## V3Si4Ge2 (C2)
PET-MAD-S 1.6 (machine-learned potential) results
formation energy: -0.3 eV per atom

## Sc7MoN8 (Fmmm), near configuration
DFT (PBEsol) results
density of states within about 0.4 eV of the Fermi level: 0.145 states/eV per atom

## Ga4AlPSb4 (R3m), Cd dopant on a Ga site (site 3 of 4), substituted fraction x = 1/12
r2SCAN meta-GGA results
substitution energy: 0.8 eV

## K3Na3AsP2H3 (R3)
HSE06 hybrid DFT results
volume: 24 Å³ per atom

## plutonium trichloride (0001) (P63/m), thickness t = 8.3 Å
LDA+U+SOC results
electron affinity: 4.0 eV

## Al2V2O7 (C2/c), (001) surface, 4.8 Å film
PBEsol+DMFT results
computed band gap: 0.5 eV

## Rh2AgSn2 (P4/mbm)
MACE-MPA-0 (machine-learned potential) results
bulk modulus: 124 GPa

## Cd5STe4 (Cm), neutral Cd vacancy defect (site 3 of 5), periodic cell with 30 atoms
DFT (PBEsol) results
computed widest gap near the Fermi level: 0.608 eV
computed gap between filled and empty levels: 0.000 eV

## MgCd2Zn2S5 (Cm)
PET-MAD-S 1.6 (machine-learned potential) results
lowest optical phonon at the zone centre (negative if imaginary): 49.96 cm⁻¹

## La3Ru2Zn9 (C2/m), neutral O interstitial, 28-atom cell, from the pure elements
HSE06 hybrid DFT results
remark: doubtful: it includes the strain energy of another functional's geometry
formation energy: -3.5 eV

## HfCrAl4 (001) (Pmma), thickness t = 6.6 Å
DFT (PBEsol) results
surface energy: 1.4 J/m²

## Hf5C4N (C2/m), (100) surface, 9.4 Å film
BEEF-vdW results
remark: doubtful: it includes the strain energy of another functional's geometry
surface energy: 4.1 J/m²

## Pt2Al3 (P-3m1), Ta dopant on a Pt site, substituted fraction x = 1/18
OFR2 results
density of states within about 0.4 eV of the Fermi level: 0.283 states/eV per atom

## CuAlSeTe (Cc), P dopant on a Te site, substituted fraction x = 1/10
r2SCAN-L results
computed widest gap near the Fermi level: 1.412 eV
computed gap between filled and empty levels: 0.000 eV

## CaAu2In2 (P-1), Tl dopant on an In site (5-fold site), substituted fraction x = 1/12
HSE06 hybrid DFT results
substitution energy: 0.5 eV

## LaHBr2 (P63/mmc), neutral La vacancy defect, periodic cell with 32 atoms
PBEsol+D3(BJ) results
net spin moment of the cell: 1 μB
largest spin moment on one atom: 0.503 μB

## ScHfAu4, film with its surfaces parallel to the (010) planes, thickness ≈ 9 Å, indexed as {100} in the underlying tetragonal cell
WC results
density of states within about 0.2 eV of the Fermi level: 0.532 states/eV per atom

## molybdenum diarsenide (110) (C2/m), thickness t = 9.1 Å
TASK results
computed band gap: 0.0 eV
measured: bulk MoAs2 (C2/m): band gap 0 eV (a metal, no gap)

## Hf2GaN (11-20) (R3m), thickness t = 4.8 Å
DFT (PBEsol) results
computed band gap: 0.0 eV

## Ni3Cu2Ga (Cmmm), neutral Ga antisite on the Cu site, supercell size: 36 atoms, reference: pure elements
HSE06 hybrid DFT results
remark: doubtful: it includes the strain energy of another functional's geometry
formation energy: -1.5 eV

## NiCu6 (C2/m)
DFT (PBEsol) results
formation energy: 0.0 eV per atom

## Mg3Zn4S7 (Cm), neutral S vacancy defect (site 7 of 7), supercell size: 42 atoms, reference: pure elements
rev-vdW-DF2 results
remark: doubtful: it includes the strain energy of another functional's geometry
formation energy: 3.8 eV

## Y3RhPd2InSn2 (010) (Amm2), thickness t = 19.9 Å
SOGGA results
work function: 3.4 eV

## Sc5AsSe4 (Immm)
DFT (PBEsol) results
remark: without LO-TO splitting
highest zone-center phonon: 265 cm⁻¹